Simulation summary

Task: estimate the transition-state theory on r2SCAN+rVV10 result for the reaction O-H* + Hf(OiPr)4 → O-Hf(OiPr)3* + iPrOH (Hf(OiPr)4 = tetraisopropoxohafnium) at a full inhibitor layer of bis(dimethylamino)dimethylsilane (bound by SiMe2(NMe2)2 + H* → SiC4H12N* + C2H7N; 2.1 per nm²) on amorphous SiO2 with 4.1 OH per nm² (1.45 nm² cell, gas at 10 Pa) (remark: not checked against measurements; one patch of a glass that a learned potential made; the separated products may be too high; the slab has a lower form; with estimated vibrations).
Answer: Arrhenius activation energy of desorption of the gaseous product (250 °C) 0.54 eV, log10 of the prefactor of desorption of the gaseous product in s⁻¹ (250 °C) 17.6 and log10 of the rate constant of desorption of the gaseous product in s⁻¹ (250 °C) 12.4

Task: estimate the transition-state theory on optB88-vdW//r2SCAN+rVV10 result for the reaction C5H9O2* + H2 → tBuCOOH + H* at a full inhibitor layer of pivalic acid (bound by tBuCOOH + NH2* → C5H9O2* + NH3; 3.4 per nm²) on NH₂/NH-terminated amorphous Si₃N₄ (4.3 NH₂/nm², 4.3 NH/nm²) (1.16 nm² cell, gas at 10 Pa) (remark: r2SCAN+rVV10 missed its lab check on layers' densities and losses; its edge-sharing tetrahedra may be unusually reactive; one patch of a glass that a learned potential made; the slab has a lower form).
Answer: Arrhenius activation energy of desorption of the gaseous product (250 °C) 1.08 eV and log10 of the rate constant of desorption of the gaseous product in s⁻¹ (250 °C) 6.8